Relaxed structures from a DFT study of Ga on Hf's site next to a vacancy of O in HfZrO4 (Pc); polar orthorhombic phase, Hf and Zr in alternate (001) planes, on the O site with 2 Hf and 1 Zr at a mean 2.11 Å

They can include metastable forms, forms that only their symmetry keeps from distorting, and reference structures, such as a clean host or a free molecule. Many lattices were held, and may come from another functional. Learned potentials proposed many of the starting structures, and made any amorphous part.

A supercell with the defect (1 Ga, 23 Hf, 95 O and 24 Zr atoms, net moment 1 μB), relaxed in HSE06:
143
Lattice="-5.2731 -10.1022 5.0861 -5.25 5.0511 -10.1482 5.2808 -5.0511 -10.1641" pbc="T T T"
Zr -0.122 -1.156 -17.793
O -1.406 -4.875 -16.488
O -1.378 0.187 -16.509
O -0.706 -2.199 -15.964
Hf -2.436 -6.24 -15.22
Hf 0.193 -3.869 -15.232
Hf -2.422 -1.176 -15.235
Ga -4.918 -8.884 -14.987
O -3.825 -5.243 -13.963
O -1.183 -4.864 -13.967
O -3.802 -0.184 -13.965
O -1.171 0.175 -13.98
O -1.909 -7.227 -13.427
O -4.552 -2.882 -13.436
O 0.722 -2.86 -13.44
O -1.918 -2.179 -13.429
O -4.527 -7.911 -13.293
Zr -2.753 -8.906 -12.652
Zr -5.414 -6.228 -12.653
Zr -0.139 -6.228 -12.696
Zr -2.771 -3.868 -12.683
Zr 2.502 -3.885 -12.714
Zr -0.143 -1.183 -12.694
Zr -2.784 1.192 -12.681
O 3.733 -5.017 -11.549
O -4.022 -10.295 -11.383
O -1.393 -9.925 -11.394
O -4.038 -5.23 -11.395
O 1.178 -5.196 -11.418
O -1.421 -4.868 -11.408
O -4.035 -0.187 -11.409
O -1.411 0.179 -11.416
O -0.717 -7.243 -10.887
O -3.346 -2.85 -10.882
O 2.02 -2.847 -10.883
O -5.978 -2.207 -10.867
O -0.692 -2.198 -10.886
O -3.329 2.177 -10.855
O -3.324 -7.915 -10.824
O -5.971 -7.241 -10.839
Hf 0.207 -8.896 -10.183
Hf 2.837 -6.209 -10.171
Hf 0.19 -3.874 -10.15
Hf -2.446 -1.177 -10.153
Hf -2.444 -11.289 -10.135
Hf -5.059 -8.92 -10.135
Hf -2.44 -6.225 -10.136
Hf -5.078 -3.878 -10.127
Hf -5.068 1.174 -10.14
O 4.105 -4.863 -8.952
O -3.799 -10.282 -8.855
O -1.173 -9.888 -8.891
O -3.812 -5.229 -8.876
O 1.454 -5.222 -8.897
O -6.45 -4.878 -8.873
O -1.168 -4.877 -8.889
O -3.821 -0.19 -8.884
O -6.455 0.18 -8.88
O -1.199 0.176 -8.894
O 0.727 -7.919 -8.369
O 0.753 -2.834 -8.396
O -1.912 -2.197 -8.368
O -1.87 -12.28 -8.318
O -4.536 -7.937 -8.312
O -7.18 -7.234 -8.335
O -1.921 -7.237 -8.338
O 3.354 -7.218 -8.345
O -4.551 -2.874 -8.341
O -7.198 -2.181 -8.329
O -4.551 2.187 -8.345
Zr -0.087 -11.23 -7.734
Zr -2.773 -8.926 -7.575
Zr 2.504 -8.892 -7.609
Zr -5.418 -6.233 -7.603
Zr -0.141 -6.246 -7.61
Zr -2.777 -3.869 -7.594
Zr 2.515 -3.879 -7.642
Zr -5.425 -1.193 -7.596
Zr -0.167 -1.191 -7.603
Zr -2.79 1.186 -7.611
Zr -8.092 -3.871 -7.546
O -4.076 -10.273 -6.301
O 1.198 -10.303 -6.348
O -1.403 -10.191 -6.318
O -9.274 -5.273 -6.309
O -4.032 -5.251 -6.323
O 1.232 -5.241 -6.339
O -6.663 -4.856 -6.315
O -1.401 -4.899 -6.332
O -4.055 -0.176 -6.332
O -1.413 0.174 -6.348
O -3.333 -7.944 -5.767
O 1.911 -7.916 -5.796
O -0.747 -7.335 -5.843
O -5.987 -7.234 -5.792
O -3.36 -2.857 -5.808
O 1.924 -2.855 -5.819
O -8.674 -2.831 -5.757
O -5.997 -2.206 -5.786
O -0.728 -2.221 -5.835
O -3.339 2.188 -5.778
Hf 0.188 -8.952 -5.057
Hf -5.122 -8.9 -5.062
Hf -7.739 -6.207 -5.066
Hf -2.447 -6.234 -5.067
Hf -5.081 -3.882 -5.061
Hf 0.201 -3.867 -5.065
Hf -2.446 -1.184 -5.07
Hf -2.587 -11.247 -4.975
O -3.867 -10.254 -3.779
O -1.226 -9.914 -3.812
O -9.076 -5.199 -3.774
O -3.817 -5.228 -3.81
O -6.454 -4.872 -3.794
O -1.176 -4.899 -3.824
O -3.833 -0.194 -3.815
O -1.19 0.176 -3.847
O -1.911 -12.273 -3.289
O -4.57 -7.912 -3.263
O -7.2 -7.227 -3.253
O -1.926 -7.229 -3.267
O -4.563 -2.873 -3.268
O 0.711 -2.864 -3.279
O -1.913 -2.216 -3.324
Zr -2.792 -8.889 -2.503
Zr -5.426 -6.23 -2.517
Zr -0.144 -6.238 -2.532
Zr -2.773 -3.859 -2.537
Zr -0.154 -1.148 -2.484
O -4.044 -5.228 -1.253
O -1.412 -4.882 -1.262
O -4.056 -10.287 -1.246
O -1.428 -9.92 -1.244
O -3.361 -7.896 -0.723
O -5.987 -7.242 -0.694
O -3.361 -2.837 -0.743
O -0.726 -2.23 -0.717
Hf -2.465 -11.278 0.025
Hf -5.094 -8.935 0.009
Hf -2.44 -6.234 0.008
O -3.837 -10.261 1.276
O -3.833 -5.22 1.257
O -4.568 -7.907 1.797
